Computed values

V_As close to the interface of Al2O3 and As-terminated In0.5Ga0.5As(001), d = 6.8 Å from interface 1 on the In0.5Ga0.5As side, upper In0.5Ga0.5As (001) face with As termination contacting Al2O3, 2×Ga + 2×In coordination
functional: TASK
remark: one site in one model; one charge is only metastable; the same calculation in HSE06 missed its lab check
transition level above valence band of In0.5Ga0.5As (+3/+2): -0.32 eV
transition level above valence band of In0.5Ga0.5As (+3/+1): -0.58 eV
transition level above valence band of In0.5Ga0.5As (+2/+1): -0.85 eV